Calculated properties

BLYP run on Na8Tl2ClF7Br2 in #6 finished: me* = 0.73 mₑ
WC run on HfSn2SiO8 in #2 finished: me* = 0.29 mₑ
optB88-vdW run on WMoSe3Te in #26 finished: me* = 0.92 mₑ
mBJ run on BiSbSe2Te in Cm finished: me* = 0.15 mₑ
DFT-r2SCAN run on ScAgP2S6 in #163, 2D sheet, 1 layer finished: me* = 6.10 mₑ
DFT-PBEsol run on Na10In2Se3S5 in #1 finished: me* = 0.24 mₑ
RPBE run on Na2Bi2S3Te in #8 finished: me* = 0.23 mₑ
DFT-PBE run on zinc silicon nitride in #160 finished: me* = 0.20 mₑ
DFT (LDA) run on SnGeSi2O8 in C2 finished: me* = 0.52 mₑ
DFT-r2SCAN run on ordered AlP0.4As0.6 in #44 (remark: doubtful) finished: me* = 0.34 mₑ
DFT-PBE run on CdHgZn2S4 in #156 finished: me* = 0.12 mₑ
DFT-PBEsol run on BaSrZrPbO6 in #131 finished: me* = 0.30 mₑ
DFT-r2SCAN run on Cs2SiCl3F3 in #42 finished: me* = 0.57 mₑ
DFT-PBEsol run on GeTiO4 in #149 finished: me* = 1.82 mₑ
optB88-vdW run on platinum disulfide in #164, 2D sheet, 3 layers finished: me* = 0.37 mₑ
r²SCAN+rVV10 run on SnPtS2Se2 in P2/m finished: me* = 0.56 mₑ